Simulation summary

formula & space group & theory & result \\
\hline
SnRbCl$_{3}$ & R3c & hybrid DFT (HSE06) & calculated E$_{g}$ (direct) 3.96 eV \\
Si: silicon with 1 B and 1 C added, in charge state +1, structure a028a4 & - & PBEsol & ΔE vs. initial structure -1.57 eV \\